C (Fd-3m), Fe on C's site, charge +1, spin 1/2, about D2d symmetry, nucleus: C with 4 C at 1.54 to 1.55 Å, 2.96 Å from the atom with the most spin, mean of 12 alike
functional: r2SCAN on HSE06 geometries
remark: in a test radical the isotropic part was over 25% off the all-electron value
isotropic ¹³C hyperfine coupling constant: -1.41 MHz
dipolar part of the ¹³C hyperfine interaction, (A∥ − A_iso)/2: 0.86 MHz

4H-SiC, nearest-neighbor O_{i}–Mg_{Si} pair, 4H polytype, charge +1, spin 1/2, on the quasi-cubic site of Si, about C1 symmetry, nucleus: C with 3 Si at 1.86 to 1.87 Å and 1 Mg at 2.10 Å, with the most spin
functional: DD-PBE0 on HSE06 geometries
isotropic ¹³C hyperfine coupling constant: 39.9 MHz
dipolar part of the ¹³C hyperfine interaction, (A∥ − A_iso)/2: 46.7 MHz
spin-up minus spin-down electron count in the atom's Voronoi cell: 0.486 electrons

monoclinic ZrO2, nearest-neighbor Mg_{Zr}–C_{O} pair, charge -1, spin 1/2, on the O site with 3 Zr at a mean 2.09 Å, about C1 symmetry, nucleus: C with 1 O at 1.40 Å, 3 Zr at 2.27 to 2.61 Å and 1 Mg at 2.50 Å, part of the defect and with the most spin
functional: DD-PBE0 on HSE06 geometries
remark: this charge is never the stable one
isotropic ¹³C hyperfine coupling constant: 36.9 MHz
dipolar part of the ¹³C hyperfine interaction, (A∥ − A_iso)/2: 53.5 MHz
spin-up minus spin-down electron count in the atom's Voronoi cell: 0.592 electrons

ZrHfO4 (Pc), nearest-neighbor Si_{Hf}–C_{O} pair, polar orthorhombic phase, Hf and Zr in alternate (001) planes, charge +1, spin 1/2, on the O site with 2 Hf and 1 Zr at a mean 2.11 Å, about C1 symmetry, nucleus: C with 1 O at 1.44 Å, 1 Si at 1.85 Å and 1 Zr at 2.45 Å, part of the defect and with the most spin
functional: DD-PBE0 on HSE06 geometries
isotropic ¹³C hyperfine coupling constant: 99.0 MHz
dipolar part of the ¹³C hyperfine interaction, (A∥ − A_iso)/2: 69.2 MHz
spin-up minus spin-down electron count in the atom's Voronoi cell: 0.743 electrons

Si2N2O (Cmc21), C on N's site next to C on N's site, charge 0, spin 1, about C1 symmetry, nucleus: C with 3 Si at 1.81 to 1.82 Å, part of the defect and with the most spin
functional: r2SCAN on HSE06 geometries
remark: in a test radical the isotropic part was over 25% off the all-electron value
isotropic ¹³C hyperfine coupling constant: 67.5 MHz
dipolar part of the ¹³C hyperfine interaction, (A∥ − A_iso)/2: 33.2 MHz

alpha-Al2O3, nearest-neighbor Mg_{Al}–C_{Al} pair, charge +3, spin 3/2, about C1 symmetry, nucleus: C with 3 O at 1.28 to 1.31 Å, part of the defect, 2.8 Å from the atom with the most spin
functional: r2SCAN on HSE06 geometries
remark: the ground state is unsure; in a test radical the isotropic part was over 25% off the all-electron value
isotropic ¹³C hyperfine coupling constant: 0.18 MHz
dipolar part of the ¹³C hyperfine interaction, (A∥ − A_iso)/2: 0.56 MHz

wurtzite AlN (P63mc), C on N's site next to O on N's site, charge -1, spin 1/2, about Cs symmetry, nucleus: C with 4 Al at 1.89 to 1.90 Å, part of the defect, 3.57 Å from the atom with the most spin
functional: HSE06
remark: this charge is never the stable one; rough, as it's sensitive to the k-mesh
isotropic ¹³C hyperfine coupling constant: 5.61 MHz
dipolar part of the ¹³C hyperfine interaction, (A∥ − A_iso)/2: 0.55 MHz

monoclinic HfO2, nearest-neighbor Mg_{Hf}–C_{O} pair, charge +1, spin 1/2, on the O site with 3 Hf at a mean 2.08 Å, about C1 symmetry, nucleus: C with 2 O at 1.41 to 1.43 Å, 1 Mg at 2.16 Å and 2 Hf at 2.40 to 2.66 Å, part of the defect and with the most spin
functional: r2SCAN on HSE06 geometries
remark: in a test radical the isotropic part was over 25% off the all-electron value
isotropic ¹³C hyperfine coupling constant: 137 MHz
dipolar part of the ¹³C hyperfine interaction, (A∥ − A_iso)/2: 70.7 MHz